DFT results

We ran r2SCAN on a neutral Ba vacancy in BaSrFe2O6 in P4/mmm (40-atom cell) and found that its mean outward shift of the defect site's first shell of neighbours is 0.026 Å and its largest shift of a host atom is 0.062 Å.
When substitutional Se on the P site (Se_P) in Zr5P2S4 in R-3m (1 in 6) is calculated with r²SCAN+D3(BJ), the density of states within about 0.4 eV of the Fermi level is 0.348 states/eV per atom.
When Mg3HgTe4 in P-43m is calculated with PBEsol+D3, the calculated band gap is 1.29 eV.
When Hf3Ir5 in Pbam is calculated with r2SCAN, the density of states within about 0.4 eV of the Fermi level is 0.384 states/eV per atom.
When FeCo3Pd3(010) in Imm2 (3.5 Å film) is calculated with PBEsol, the mean distance to the nearest neighbour is 2.424 Å, the distance between the film's outermost nuclei is 2.600 Å and the shortest distance between two atoms is 2.292 Å.
We ran HSE06 on K4CuAgSbBi in Cm (remark: doubtful: it includes the strain energy of another functional's geometry) and found that its energy of mixing from K4Cu2SbBi and K4Ag2SbBi in the Amm2 structure is 0.689 meV/atom.
We ran RS-DDH on substitutional Sn on the Mn site (Sn_Mn) in Li2MnBr5 in Cm (1 in 4) (remark: doubtful: the moment doesn't fit the electron count, so bands are partly filled on this k-mesh) and found that its calculated widest gap near the Fermi level is 1.510 eV, its calculated gap between filled and empty levels is 0.000 eV, its net spin moment of the cell is 4 μB and its largest spin moment on one atom is 4.344 μB.
When a neutral Zr vacancy defect (Vac_Zr) in ScZrSi in P-62m (27-atom cell) is calculated with HSE06, the density of states within about 0.4 eV of the Fermi level is 0.663 states/eV per atom.
We ran rev-vdW-DF2 on the (110) surface of LaPt in Fm-3m (8.4 Å film) and found that its density of states within about 0.2 eV of the Fermi level is 0.656 states/eV per atom.
When Ca4IrCu in C2/c is calculated with HISS, the density of states within about 0.4 eV of the Fermi level is 0.418 states/eV per atom.
We ran PBEsol on substitutional Sn on the Ga site (Sn_Ga) in MnCu2Ga in P4/mmm (1 in 8) and found that its density of states within about 0.4 eV of the Fermi level is 0.427 states/eV per atom, its spin polarisation near the Fermi level is -2.76 %, its net spin moment of the cell is 0.207 μB and its largest spin moment on one atom is 2.891 μB.
When InSbSe in Cm is calculated with GW (G0W0 from r²SCAN), the calculated widest gap near the Fermi level is 1.711 eV and the calculated gap between filled and empty levels is 1.711 eV.
We ran optB88-vdW on neutral As on the P site (As_P) (site 2 of 2) in GaAl6P4As3 in Imm2 (28-atom cell, from the pure elements) (remark: doubtful: it includes the strain energy of another functional's geometry) and found that its formation energy is 0.41 eV.
When dimolybdenum carbide(11-20) in R-3m (7.4 Å film) is calculated with r²SCAN+SOC, the surface energy is 3.31 J/m2.
We ran r2SCAN on Nb3Ga2C in P4_132 and found that its volume is 14.6 Å³/atom.
We ran PBEsol on Ti5CuAl4(101) in P4/mmm (11.1 Å film) and found that its work function is 3.82 eV.
When LuPdAl in P31m is calculated with HSE06, the density of states within about 0.4 eV of the Fermi level is 0.512 states/eV per atom.
We ran r2SCAN on the (100) surface of Zr3Al2 in P42/mnm (11.4 Å film) and found that its density of states within about 0.2 eV of the Fermi level is 1.127 states/eV per atom.
When Mg2ZnO3(100) in Cmc2_1 (9.8 Å film) is calculated with r2SCAN, the ionization energy is 5.61 eV.
When Mg4VO5(001) in I4/m (4.2 Å film) is calculated with PBEsol+SOC (remark: not the ground state), the calculated band gap is 0.00 eV.
We ran HISS on HfFeNiSi2(100) in I-4m2 (3.7 Å film) (remark: doubtful) and found that its calculated band gap is 0.28 eV.
We ran HSE06 on a neutral Pd vacancy defect (Vac_Pd) (site 2 of 4) in Y2ZrPd9 in P4/mmm (24-atom cell, from the pure elements) (remark: doubtful: it includes the strain energy of another functional's geometry) and found that its formation energy is 1.82 eV.
We ran TM on a neutral Pd vacancy in V3Pd2 in I4/mmm (25-atom cell) and found that its density of states within about 0.4 eV of the Fermi level is 0.945 states/eV per atom.
When a neutral Sr vacancy (next to 4 Rh and 4 Si) in Sr2Rh2GeSi in P4mm (24-atom cell) is calculated with optB88-vdW, the density of states within about 0.4 eV of the Fermi level is 0.544 states/eV per atom.